Crystal, Symmetry, System, Method, Remark, Result, experiment
TiPtSi2, Pmn21, -, DFT-PBE, -, E_form -0.57 eV atom⁻¹, -
diamond cubic Si, Fd-3m, "neutral vacancy, 32-site supercell", WC, "doubtful: the moment doesn't fit the electron count, so bands are partly filled on this k-mesh", total spin magnetic moment of the cell 0.664 μB; highest spin moment of any atom 0.038 μB, -
Ge4Si3C, P3m1, "neutral Ge-on-Si antisite (site 3 of 3), 32-atom cell", optB86b-vdW, -, electronic density of states near the Fermi level (within about 0.4 eV) 0.107 states/eV per atom, -
Ga3Al2As2Sb3, Cm, "neutral Ga-on-Al antisite, 30-atom cell, chemical potentials of the pure elements", SevenNet-l3i5 (machine-learned potential), -, defect formation enthalpy ΔH_f 0.13 eV, -
GaAlPAs, P3m1, "substitutional Ge on the As site, site fraction 1/9", DFT (LDA), -, calculated maximum bandgap in the neighbourhood of the Fermi energy 0.833 eV; calculated energy gap between occupied and unoccupied states 0.000 eV, -
AlInO3(11-20), R3c, 10.4 Å thick layer, DFT (LDA), doubtful: it includes the strain energy of another functional's geometry, surface energy per unit area 1.69 J/m², -
PtSSe, P-3m1, "isolated sheet, 3L", revPBE, doubtful, VBM depth below vacuum 5.36 eV, -
ScSb3Se4Te2, Cm, "neutral H interstitial defect, 30-site supercell", r2SCAN+D3(BJ), -, maximum change in position of a host atom 0.212 angstrom, -
B2 CoFe(110), -, 8.0 Å thick layer, MACE-MPA-0 (machine-learned potential), -, surface energy per unit area 2.43 J/m², -
Fe2PtPd(110), Pmmm, 6.5 Å thick layer, DFT (LDA), -, net magnetic moment μ 1.66 μB per atom, -
LiAg3O2, Ibam, "substitutional Cd on the Li site, site fraction 1/4", revPBE, doubtful: it includes the strain energy of another functional's geometry, energy of substitution 2.16 eV, -
cassiterite (SnO2), -, "(001) facet, 8.0 Å thick layer", PW91, -, electron affinity 5.88 eV, SnO2 (P42/mnm): electron affinity = 4.8 eV